Calculated properties

## the 180° domain wall on (010) in polar orthorhombic (Pca21) HfO2, with the tetragonal pattern reversed and the polar layers shifted by half a cell
r2SCAN+rVV10 results
mean bond length of Hf (inside a domain): 2.143 Å
mean bond length of Hf (at the wall): 2.144 Å
mean bond length of Hf (at the moving wall's transition state): 2.145 Å